Task: estimate the r2SCAN shifted to the HSE06 gap result for Ca3Cd(CO3)4 in R32.
Answer: zero-frequency electronic refractive index 1.65, ion-clamped dielectric constant 2.71, real refractive index (589 nm) 1.66, zero-frequency electronic birefringence Δn(0) 0.168, double refraction for 589 nm light 0.177 and Abbe number Vd 56

Task: estimate the DFT (r2SCAN) result for Ca3Ni2P3 in Cmcm.
Answer: mean Bader charge on calcium atoms 1.37 e, mean Bader charge on nickel atoms -0.19 e and mean Bader charge on phosphorus atoms -1.24 e

Task: estimate the DFT (r2SCAN) result for Y2ZnIn2 in Amm2.
Answer: In 5p orbital occupancy per atom 2.5 and In 5p-band center vs. EF (occupied states) -2.26 eV

Task: estimate the r2SCAN+rVV10 result for Hg2TcCl8 in C2/m.
Answer: absolute value of the spin moment μS at the Tc site (SOC included) 2.01 μB

Q: What does DFT (r2SCAN) give for 99Ru Mössbauer spectroscopy of Fe-Ru-Al compound FeRu₂Al₃ in P4/mmm?
A: The Ru isomer shift relative to Ru metal is -0.42 mm/s, the Ru quadrupole coupling constant is -0.14 mm/s, the Vzz(Ru) is -1.77 ×10²¹ V/m² and the EFG asymmetry parameter η at the Ru site is 0.67.

Task: estimate the r2SCAN+U result for strontium iron titanium oxide (Sr₅FeTi₄O₁₅) in C2/m.
Answer: nearest-neighbour bond length d(Fe–O) 1.84 Å, nearest-neighbour bond length d(Ti–O) 1.88 Å and nearest-neighbour bond length d(Sr–O) 2.72 Å

Q: What does DFT (r2SCAN) give for the W-Pd-Pt compound WPd₃Pt₄ in I4/mmm?
A: The G is 86.1 GPa, the modulus of elasticity is 231 GPa, the Poisson's ratio σ is 0.34, the calculated density is 17.6 g/cm3, the K is 241 GPa and the universal anisotropy factor AU is 0.40.

Q: What does r2SCAN+U give for rubidium cobalt oxide (Rb₂Co₂O₃) in Pnma?
A: The convex hull distance ΔE_hull is 17 meV atom⁻¹ and the calculated density is 3.92 g/cm3.